yttrium scandium aluminum nitride (YScAl2N4) (space group C2/m) by GGA-PBEsol -> computed band-gap energy 0.7 eV
Al7P2As3Sb2 (space group R3m) by HISS -> computed band-gap energy 1.2 eV
scandium indium gallium nitride (Sc2InGaN4) (space group P3m1), +1.6% [0001] uniaxial strain by GW (G₀W₀@r²SCAN) -> computed band-gap energy 2.4 eV
MgAuCu2 intermetallic (space group I-4m2) by HSE -> computed band-gap energy 0.0 eV
ordered Ba0.8Sr0.2O (space group I4/m), +1.12% [110]/[001] shear strain by HSE -> computed band-gap energy 3.5 eV
La3Fe2Au2 (space group C2/m) by HSE -> computed band-gap energy 0.0 eV
scandium gold oxide (ScAuO2) (space group R-3m) by GW (G₀W₀@HSE06) -> computed band-gap energy 3.3 eV
yttrium aluminum nitride (Y4Al3N7) (space group R3m) by HSE -> computed band-gap energy 1.2 eV
palladium telluride (Pd7Te) (space group Fm-3m) by LDA -> computed band-gap energy 0.0 eV
barium zinc germanide (Ba2ZnGe) (space group Amm2) by PBEsol+D3(BJ) -> computed band-gap energy 0.0 eV
barium gold zinc silicide (BaAuZn2Si) (space group I4mm) by LDA -> computed band-gap energy 0.0 eV
ZrSi3C4 (space group P-4m2) by GW (G₀W₀@PBE) -> computed band-gap energy 1.0 eV
ordered Mg0.25Hg0.75Se (space group P-43m), constrained to the MgHg3S4 lattice by HSE -> computed band-gap energy 1.1 eV
CrSn4 intermetallic (space group Im-3m) by HISS -> computed band-gap energy 0.0 eV
MgPb3O4 (space group P-43m) by HISS -> computed band-gap energy 1.1 eV
C3IN (space group P2_1/m) by r²SCAN+rVV10 -> computed band-gap energy 3.5 eV